{"formula": "Zn(NH₃)₄²⁺ (aq)", "case": "tetrahedral, singlet", "xc": "ωB97M-V/SMD//B3LYP-D4 with 12 explicit outer waters", "net intrinsic atomic orbital charge of the outer-sphere water molecules [e]": 0.25}
{"formula": "uncharged aqueous species [Cu(C₂O₄)(H₂O)₄]", "case": "octahedral, doublet, ligand bound by 2 carboxyl O; ligand, in any protonation state: oxalate", "xc": "ωB97M-V/SMD//B3LYP-D4 with 12 explicit outer waters", "net intrinsic atomic orbital charge of the outer-sphere water molecules [e]": 0.16}
{"formula": "[TaOCl(OH)₄]²⁻ dianion in the aqueous phase", "case": "octahedral, singlet", "xc": "ωB97M-V/SMD//B3LYP-D4 with 12 explicit outer waters", "net intrinsic atomic orbital charge of the outer-sphere water molecules [e]": -0.51}
{"formula": "uncharged aqueous species [Ag(HSO₄)(H₂O)₃]", "case": "roughly tetrahedral, singlet, ligand bound by 1 sulfuryl O, protonated at sulfuryl O; ligand, in any protonation state: sulfate", "xc": "ωB97M-V/SMD//B3LYP-D4 with 12 explicit outer waters", "net intrinsic atomic orbital charge of the outer-sphere water molecules [e]": 0.17}
{"formula": "uncharged aqueous species [Cu(C₆H₄O₂)(H₂O)₂]", "case": "tetrahedral, doublet, ligand bound by 2 phenolic O; ligand, in any protonation state: catecholate", "xc": "ωB97M-V/SMD//B3LYP-D4 with 12 explicit outer waters", "remark": "a ligand is largely a radical, so the oxidation state is only formal", "net intrinsic atomic orbital charge of the outer-sphere water molecules [e]": -0.05}
{"formula": "RuF₅(OH)³⁻ (aq)", "case": "octahedral, doublet", "xc": "ωB97M-V/SMD//B3LYP-D4 with 12 explicit outer waters", "net intrinsic atomic orbital charge of the outer-sphere water molecules [e]": -0.78}
{"formula": "aqueous [MoF(OH)2(H2O)3]", "case": "octahedral, quartet", "xc": "ωB97M-V/SMD//B3LYP-D4 with 12 explicit outer waters", "net intrinsic atomic orbital charge of the outer-sphere water molecules [e]": -0.03}
{"formula": "aqueous [TaOF5]²⁻", "case": "octahedral, singlet", "xc": "ωB97M-V/SMD//B3LYP-D4 with 12 explicit outer waters", "net intrinsic atomic orbital charge of the outer-sphere water molecules [e]": -0.36}
{"formula": "[AlCl₂(H₂O)₄]⁺ cation in water", "case": "octahedral, singlet", "xc": "ωB97M-V/SMD//B3LYP-D4 with 12 explicit outer waters", "remark": "a structure keeps a stray imaginary mode", "net intrinsic atomic orbital charge of the outer-sphere water molecules [e]": 0.60}
{"formula": "Cu(C₃H₄N₂)(H₂O)₄²⁺ (aq)", "case": "square pyramidal, doublet, ligand bound by 1 ring N, protonated at ring N; ligand, in any protonation state: imidazole", "xc": "ωB97M-V/SMD//B3LYP-D4 with 12 explicit outer waters", "net intrinsic atomic orbital charge of the outer-sphere water molecules [e]": 0.58}
{"formula": "[Al(NO₃)(OH)(H₂O)₄]⁺ cation in water", "case": "octahedral, singlet, ligand bound by 1 O; ligand, in any protonation state: nitrate", "xc": "ωB97M-V/SMD//B3LYP-D4 with 12 explicit outer waters", "net intrinsic atomic orbital charge of the outer-sphere water molecules [e]": 0.44}
{"formula": "aqueous [CrF(OH)3(H2O)2]⁻", "case": "octahedral, quartet", "xc": "ωB97M-V/SMD//B3LYP-D4 with 12 explicit outer waters", "net intrinsic atomic orbital charge of the outer-sphere water molecules [e]": -0.45}